{"formula": "monoclinic Cu2SiS3", "xc": "HSEsol", "volume per atom [Å^3/atom]": 17.2}
{"formula": "Eu2IBrF2", "sg": "P4mm", "xc": "BEEF-vdW", "volume per atom [Å^3/atom]": 27.1}